Computed values

We ran r²SCAN on rhombohedral CsGeCl3 [R3m] and found that its density is 3.19 g/cm³ and its cohesive energy is 3.23 eV/atom. Experiment gives CsGeCl3 (hexagonal) a density of 3.15 g/cm³ (298 K).
We ran RPA on PdRbF3 [Pm-3m] (u change: 4.0) and found that its coupling between nearest neighbours by the RPA (positive if antiferromagnetic) is 41.65 meV.
When wurtzite aluminum nitride is calculated with r²SCAN, the mean electron mass is 0.32 m_e.
When POCl2F [Pnma] is calculated with r2SCAN+rVV10, the net moment is 0.00 μB/atom.
We ran r²SCAN on Mg3ZnO4 [Pm-3m] and found that its density is 4.46 g/cm³, its energy above competing phases is 22 meV/atom and its cohesive energy is 4.86 eV/atom.
We ran linear response in LDA on β-tin [I4_1/amd] and found that its largest Stoner factor is 0.22.
We ran GW (G0W0 from r2SCAN) on β-gallium(III) oxide [C2/m] (start: r²SCAN) and found that its calculated band gap is 4.88 eV. Measurements on it find a band gap of 4.9 eV (bulk).
We ran PyBaMM on lithiophilite (lithium manganese phosphate) (cutoff: 4.4, rate: 1, voltage: 3.67, barrier: 0.35) and found that its energy delivered per kg of cathode in the simulated cell is 618 Wh/kg, its charge delivered per g of cathode in the simulated cell is 169 mAh/g and its mean voltage on discharge in the simulated cell is 3.65 V.